TaW3(010) surface [Cmmm], t_film = 9.0 Å; PBEsol; specific surface energy 3.37 J/m^2
galena (PbS) [Fm-3m], (001) surface, 6.0 Å film; WC; E_vac − E_CBM 2.86 eV; vs measured: PbS (Fm-3m): electron affinity = 4.6 eV (300 K)
Cu4I3Cl [P-43m]; GFN1-xTB (tight binding); atomic volume 27.4 Å^3/atom
W3Ge2Si4 [C2/m], (010) surface, 6.8 Å film; SCAN; work function 4.40 eV
Hf2Si [I4/mcm], neutral Si vacancy, 24-atom cell; RPBE; density of states N(E) averaged over approximately E_F ± 0.4 eV 0.520 states/eV per atom
TlGaSeTe [R3m]; HSEsol; calculated E_g (direct) 0.417 eV
WMoTe4 [Cm]; MACE-MPA-0+D3(BJ) (machine-learned potential); atomic volume 24.9 Å^3/atom
InAlS3 [R32]; PBEsol; electron effective mass m* 0.14 m_e
GeTiO3, point defect Sb(Ge) in a sheet, 1 out of 6; LDA (remark: doubtful); ionisation energy 3.77 eV
rutile GeO2 [P42/mnm], As substituting for O, 1 in 16; HSE06@PBE; calculated gap between the highest occupied and lowest unoccupied levels 1.297 eV; total magnetization of the cell 1 μ_B; largest atomic spin magnetic moment 0.270 μ_B
GeSi15 [Amm2]; PBEsol; unit cell dimension a 3.861 Å; length of lattice vector b 7.722 Å; c-axis length 21.77 Å
SnSSe [C2/m], point defect Nb(Sn) (next to 2 S and 4 Se), dopant: Nb, 12.5%; PBE+D3(BJ) (remark: doubtful: the moment doesn't fit the electron count, so bands are partly filled on this k-mesh); total magnetization of the cell 0.557 μ_B; largest atomic spin magnetic moment 0.249 μ_B
Al3InP3As [Amm2]; PBEsol; mean Al–neighbor distance (4 nearest neighbors) 2.407 Å
Al3GaN4 [Pm-3m], point defect C(N) (next to 6 Al), 1 out of 16; PBEsol (remark: doubtful); total magnetization of the cell 0.342 μ_B; largest atomic spin magnetic moment 0.062 μ_B
TiMoN2 [P-6m2], (11-20) surface, 5.2 Å film; r2SCAN; density of states N(E) averaged over approximately E_F ± 0.2 eV 0.642 states/eV per atom
KCrP2S7 [C2], point defect As(S) (site 4 of 4), dopant: As, 14.3%; PBE; calculated largest gap near E_F 0.743 eV; calculated gap between the highest occupied and lowest unoccupied levels 0.743 eV